DFT results

Formula & Functional & Remark & Result \\
\hline
an O vacancy in amorphous In-La oxide (In:La = 5:1) & r²SCAN & a learned potential made the glass; probably too shallow; leaves out levels buried in the valence band; some of its traps are shallow in r2SCAN, and may ionise in a larger cell & site-to-site spread (SD) of the occupied defect Kohn-Sham eigenvalue, charge state 0 0.33 eV \\
O vacancy holding one H in amorphous In-W oxide (In:W = 14:1) & r²SCAN & a learned potential made the glass; not checked against measurements; leaves out levels buried in the valence band; some of its traps are shallow in r2SCAN, and may ionise in a larger cell & site-to-site spread (SD) of the occupied defect Kohn-Sham eigenvalue, charge state -1 0.33 eV \\
an O vacancy in amorphous In-Sc oxide (In:Sc = 5:1) & HSE06 (relaxed in HSE06) & a learned potential made the glass; probably too shallow; leaves out levels buried in the valence band & site-to-site spread (SD) of the occupied defect Kohn-Sham eigenvalue, charge state 0 0.20 eV \\
an O vacancy in amorphous In-Sn-Zn oxide (In:Sn:Zn = 3:1:2) & r²SCAN & a learned potential made the glass; probably too shallow; leaves out levels buried in the valence band; some of its traps are shallow in r2SCAN, and may ionise in a larger cell & site-to-site spread (SD) of the occupied defect Kohn-Sham eigenvalue, charge state 0 0.30 eV \\
V_O in amorphous In-Ti-O (In:Ti = 5:1 at. ratio) & r²SCAN & a learned potential made the glass; probably too shallow; leaves out levels buried in the valence band; some of its traps are shallow in r2SCAN, and may ionise in a larger cell & site-to-site spread (SD) of the occupied defect Kohn-Sham eigenvalue, charge state 0 0.34 eV \\